formula, space group, system, method, N-Ta bond distance at the defect site [Å]
HfO2, Pca21, "N on O's site next to Ta on Hf's site, charge 0, at a 4-fold site of O, C1 symmetry", HSE06 at r2SCAN's lattice, 1.963